Simulation summary

GGA-PBEsol gives cubic HgMg3Se4 (P-43m, cubic) a lowest Γ-point phonon frequency excluding acoustic modes (imaginary reported as negative) of 38.49 cm-1, an average electronic part of the relative permittivity of 6.119, an orientation-averaged phonon thermal conductivity at room temperature of 3.055 W m-1 K-1, an isotropic average of the lattice thermal conductivity tensor at room temperature in the absence of isotopic disorder of 3.125 W m-1 K-1, a direction-averaged n(0) of 2.474 and a refractive index difference ne − no of 0.000. GW (G₀W₀@PBE) predicts that Ba2RuH6 (Fm-3m) has a calculated Eg (direct) of 3.273 eV. r²SCAN predicts that cubic GaCoFe2 (F-43m, cubic) has a heat of formation of -0.13 eV atom⁻¹. PET-OMAD-S (machine-learned potential) gives cubic AlRu4Ge3 (Im-3m, cubic) a cell volume per atom of 13.3 Å³/atom.